Computed values

[DFT-PBE] BaNi2GaSi (I4mm): density of states within about 0.2 eV of the Fermi level = 0.502 states/eV per atom
[DFT-PBEsol] AlTaN2O (Fmmm) (remark: doubtful): density of states within about 0.2 eV of the Fermi level = 0.038 states/eV per atom
[WC] CoNiO4, sheet, +2% uniaxial strain along a shortest lattice vector, other dimensions held: density of states within about 0.2 eV of the Fermi level = 0.455 states/eV per atom, spin polarisation near the Fermi level = -89.01 %, largest spin moment on one atom = 0.760 μB, energy relative to the unstrained cell = 4.121 meV/atom, uniaxial stress, positive in tension = 2.795 N/m
[r2SCAN+rVV10] WVO4 (Cmmm), (001) in-plane biaxial strain of -2%: density of states within about 0.2 eV of the Fermi level = 0.576 states/eV per atom
[revTPSS] CoPdPAs (Pmm2): density of states within about 0.2 eV of the Fermi level = 0.517 states/eV per atom
[DFT-PBE] tetragonal BaFe2As2 (I4/mmm), -1.5% biaxial (001) strain at constant perpendicular cell length (remark: doubtful): density of states within about 0.2 eV of the Fermi level = 0.690 states/eV per atom, energy relative to the unstrained cell = 5.706 meV/atom, mean in-plane stress, positive in tension = -3.084 GPa
[DFT-PBEsol] NbW2C2N (P3m1): density of states within about 0.2 eV of the Fermi level = 0.211 states/eV per atom
[DFT-PBE] MnAu (Pm-3m) (remark: not the ground state): density of states within about 0.2 eV of the Fermi level = 0.570 states/eV per atom, mean Fermi velocity = 6.623 10⁵ m/s, spin polarisation near the Fermi level = -45.72 %, largest spin moment on one atom = 3.935 μB [lab value: MnAu (body-centred tetragonal, c/a < 1, P4/mmm): ordered moment = 4.2 μB (for Mn)]
[DFT (LDA)] Co2C (Pnnm), [001]–[010] shear strain: +4.5%: density of states within about 0.2 eV of the Fermi level = 0.891 states/eV per atom, energy relative to the unstrained cell = 5.767 meV/atom, shear stress = 4.708 GPa
[optB88-vdW] PtPd2Ni3Si3 (Pm), (001) in-plane biaxial strain of +2%: density of states within about 0.2 eV of the Fermi level = 0.256 states/eV per atom, energy relative to the unstrained cell = 5.077 meV/atom, mean in-plane stress, positive in tension = 2.732 GPa
[revPBE] rock-salt TaC (Fm-3m): density of states within about 0.2 eV of the Fermi level = 0.320 states/eV per atom, mean Fermi velocity = 9.532 10⁵ m/s
[revPBE] GaAlNAs (P3m1): density of states within about 0.2 eV of the Fermi level = 0.140 states/eV per atom